Calculated properties

BN (F-43m), N on B's site, charge +1, spin 1/2, about C3v symmetry, nucleus: N with 3 N at 1.46 Å, part of the defect, 2.03 Å from the atom with the most spin / HSE06 / ¹⁴N HFC principal value Aii (lowest in magnitude) 110 MHz / ¹⁴N A-tensor eigenvalue of intermediate magnitude 110 MHz / largest-magnitude principal value of the ¹⁴N hyperfine tensor 167 MHz / core polarisation term of the ¹⁴N isotropic HFCC -18.0 MHz
aluminum nitride (AlN), C-C pair (C_N–C_N), charge +1, spin 1/2, about Cs symmetry, nucleus: N with 4 Al at 1.88 to 1.90 Å, 3.23 Å from the atom with the most spin, mean of 2 alike / HSE06 (remark: this charge is never the stable one) / ¹⁴N HFC principal value Aii (lowest in magnitude) 2.77 MHz / ¹⁴N A-tensor eigenvalue of intermediate magnitude 2.79 MHz / largest-magnitude principal value of the ¹⁴N hyperfine tensor 6.21 MHz / core polarisation term of the ¹⁴N isotropic HFCC -1.02 MHz
wurtzite GaN (P63mc), P on N's site next to P on N's site, charge +1, spin 1/2, about Cs symmetry, nucleus: N with 4 Ga at 1.92 to 1.96 Å, 3.3 Å from the atom with the most spin, mean of 2 alike / HSE06 (remark: this charge is never the stable one) / ¹⁴N HFC principal value Aii (lowest in magnitude) 5.04 MHz / ¹⁴N A-tensor eigenvalue of intermediate magnitude 5.07 MHz / largest-magnitude principal value of the ¹⁴N hyperfine tensor 14.3 MHz / core polarisation term of the ¹⁴N isotropic HFCC -3.06 MHz
beta-silicon nitride, Os-on-Si substitution (Os_Si), charge +2, spin 1, about Cs symmetry, nucleus: N with 2 Si at 1.76 to 1.79 Å and 1 Os at 1.86 Å, 1.86 Å from the atom with the most spin, mean of 2 alike / HSE06 (remark: the ground state is unsure) / ¹⁴N HFC principal value Aii (lowest in magnitude) -1.55 MHz / ¹⁴N A-tensor eigenvalue of intermediate magnitude -3.81 MHz / largest-magnitude principal value of the ¹⁴N hyperfine tensor 11.9 MHz / core polarisation term of the ¹⁴N isotropic HFCC -5.39 MHz
sinoite (disilicon dinitride oxide), B-P pair (B_Si–P_Si), charge -1, spin 1/2, about C1 symmetry, nucleus: N with 1 B at 1.59 Å, 1 P at 1.68 Å and 1 Si at 1.74 Å, 1.68 Å from the atom with the most spin / HSE06 (remark: this charge is never the stable one) / ¹⁴N HFC principal value Aii (lowest in magnitude) 75.9 MHz / ¹⁴N A-tensor eigenvalue of intermediate magnitude 76.7 MHz / largest-magnitude principal value of the ¹⁴N hyperfine tensor 93.5 MHz / core polarisation term of the ¹⁴N isotropic HFCC -3.78 MHz